crystal	space group	case	functional	remark	lowest plasmon energy for the electric field along the most conductive direction or averaged over directions [eV]
In₄AuLi	I422	-	r²SCAN, for the best-conducting or the mean polarisation	-	11.12
NiPS	P2₁3	-	r²SCAN, for the best-conducting or the mean polarisation	-	22.15
Sn₅Li₂	P4/mbm	-	r²SCAN, for the best-conducting or the mean polarisation	-	14.13
GaAcBaSi₃	P3m1	-	r²SCAN, for the best-conducting or the mean polarisation	above a zero of ε1 at 2.38 eV that is too damped to count	12.45
SrHgPb	P63/mmc	-	r²SCAN, for the best-conducting or the mean polarisation	above a zero of ε1 at 0.37 eV that is too damped to count	9.89
Zn₂Li	Cmcm	-	r²SCAN, for the best-conducting or the mean polarisation	-	11.81
InYTe	P4/nmm	-	r²SCAN+rVV10, for the best-conducting or the mean polarisation	-	1.71
Zr₄P₃Te₂	R3̄m	wavelength: 633, thickness: 10	r²SCAN+rVV10, for the best-conducting or the mean polarisation	-	18.66
Al₃ThC	Cmcm	-	r²SCAN, for the best-conducting or the mean polarisation	above a zero of ε1 at 5.53 eV that is too damped to count	14.81
HfGa5Al2B4	P-3m1	wavelength: 532, thickness: 10	PBEsol, for the best-conducting or the mean polarisation	-	16.97
GaRhTi	F4̄3m	-	r²SCAN, for the best-conducting or the mean polarisation	-	14.49
In₃Hf₂CCl₂	P3̄m1	wavelength: 633, thickness: 10	r²SCAN+rVV10, for the best-conducting or the mean polarisation	-	5.36
Bi₄Li₂K₃	I4/mmm	-	r²SCAN+rVV10, for the best-conducting or the mean polarisation	-	3.95
Ni₂ScSi₃	I4/mmm	-	r²SCAN, for the best-conducting or the mean polarisation	-	18.60
PdCa₃Ba	Pm3̄m	-	r²SCAN, for the best-conducting or the mean polarisation	-	4.43
LiGe	P2/m	-	r²SCAN, for the best-conducting or the mean polarisation	-	15.37
BaInGa	C2/m	-	r²SCAN, for the best-conducting or the mean polarisation	-	10.82
AgNb2S4	P3m1	-	r²SCAN, for the best-conducting or the mean polarisation	-	0.83
Ru₃ScC	Pm3̄m	wavelength: 450, thickness: 10	PBEsol, for the best-conducting or the mean polarisation	-	11.76
Hg9O2	C2/m	-	r²SCAN+rVV10, for the best-conducting or the mean polarisation	above a zero of ε1 at 5.86 eV that is too damped to count	7.01
HfAsTe	Immm	wavelength: 633, thickness: 10	r²SCAN+D4, for the best-conducting or the mean polarisation	-	19.22
NaPtB	P-6m2	-	r²SCAN, for the best-conducting or the mean polarisation	-	2.13
YPdGa2	Cmcm	-	r²SCAN, for the best-conducting or the mean polarisation	-	13.89
Al₂MgCa₂	Immm	-	r²SCAN, for the best-conducting or the mean polarisation	-	11.13
palladium monogermanide (PdGe)	P2₁3	-	r²SCAN, for the best-conducting or the mean polarisation	-	17.35
CaGe₃Sb₃Te	P4/mmm	-	r²SCAN, for the best-conducting or the mean polarisation	above a zero of ε1 at 5.48 eV that is too damped to count	16.14
AlTi₂Si₃	Amm2	-	r²SCAN, for the best-conducting or the mean polarisation	-	18.82
CsCl-type zinc telluride	-	-	r²SCAN+rVV10, for the best-conducting or the mean polarisation	-	16.42
InHgMg₂	I4/mmm	-	r²SCAN, for the best-conducting or the mean polarisation	-	10.57
Hg₂SrK	Fm3̄m	-	r²SCAN, for the best-conducting or the mean polarisation	above a zero of ε1 at 3.48 eV that is too damped to count	6.70
TaWAl6	P4/mmm	wavelength: 633, thickness: 10	r²SCAN, for the best-conducting or the mean polarisation	-	18.83
Al₃PdMg₅	P6̄2m	-	r²SCAN, for the best-conducting or the mean polarisation	-	13.28